Calculated properties

Mg5ZnO6 [Cmmm] (+1% (001) biaxial strain, out-of-plane dimension fixed) was studied in DFT (LDA), where its computed band gap E_g equals 2.66 eV.
Au8O3S [P-42m] (biaxial ε_∥ = +0.8%, (001) plane) was studied in HSE06@PBE, where its computed band gap E_g equals 1.49 eV.